Calculated properties

1. N vacancy with added F near the interface of SiO2 on the polar faces of GaN, depth 1.3 Å in the GaN, Ga-polar (0001) face against SiO₂, interface 1: HISS (remark: one site in one model; shallow levels aren't counted; its depth differs with its charge) stable charge state q at E_F = E_V (GaN) 2 e, stable charge q at the GaN conduction-band edge Fermi level position 0.00 e
2. interstitial H atom near the interface of Al₂O₃ with GaN(0001), amorphous Al₂O₃ side of interface 1, 3.7 Å in, GaN Ga face (0001), bonds to 1 O when q = +1, to 1 Al when q = -1: r2SCAN meta-GGA (remark: one site in one model; shallow levels aren't counted; its depth differs with its charge) stable charge state q at E_F = E_V (GaN) 1 e, stable charge q at the GaN conduction-band edge Fermi level position -1 e
3. vacant N site close to the coherent, pseudomorphic Al₀.₂₅Ga₀.₇₅N/GaN(0001) interface, 1.6 Å inside GaN from its Ga-polar (0001) interface with Al₀.₂₅Ga₀.₇₅N (interface 1), bonded to 4 Ga: TASK (remark: one site in one model; shallow levels aren't counted) stable charge state q at E_F = E_V (GaN) 1 e, stable charge q at the GaN conduction-band edge Fermi level position -1 e
4. vacant N site near the interface of Si₃N₄ on both polar faces of GaN, a-Si₃N₄/GaN(0001) Ga-face, interface 1, 5.1 Å into the a-Si₃N₄, site bonded to 3 Si: HISS (remark: one site in one model; shallow levels aren't counted; includes a wider rearrangement of the stack) stable charge state q at E_F = E_V (GaN) 1 e, stable charge q at the GaN conduction-band edge Fermi level position -1 e
5. Ga DB backed by three N atoms near the GaN(0001)/HfO₂ interface, depth 0.7 Å in the GaN, Ga-polar (0001) face against HfO₂, interface 1: r2SCAN meta-GGA (remark: one site in one model; shallow levels aren't counted) stable charge state q at E_F = E_V (GaN) 1 e, stable charge q at the GaN conduction-band edge Fermi level position 0.00 e
6. Ga dangling bond (backed by three N) with Si in place of the Ga near the interface of Al2SiO5 on GaN(0001), depth 0.8 Å in the GaN, Ga-polar (0001) face against Al₂SiO₅, interface 1: HSE06 hybrid DFT (remark: one site in one model; shallow levels aren't counted) stable charge state q at E_F = E_V (GaN) 2 e, stable charge q at the GaN conduction-band edge Fermi level position 0.00 e